DFT results

Within DFT-PBEsol, a neutral cadmium vacancy (VCd) in trigonal CdSSeZn in P3m1 (36-atom cell, from the pure elements) is found to have a formation enthalpy of 3.55 eV.
A neutral gallium-on-gold antisite defect (GaAu) in cubic AuGaIn in F-43m (24-atom cell, from the pure elements) was studied in PET-MAD-S 1.6 (machine-learned potential), where its formation enthalpy equals 0.83 eV.